Simulation summary

- InBPSb [R3m], at 3 GPa: MACE-MPA-0 (machine-learned potential) G_Hill 29.53 GPa, VRH-averaged elastic modulus E 79.39 GPa, elastic stiffness coefficient c11 134.5 GPa, elastic stiffness coefficient c12 62.95 GPa, elastic stiffness coefficient c13 54.62 GPa, elastic stiffness coefficient c33 151.9 GPa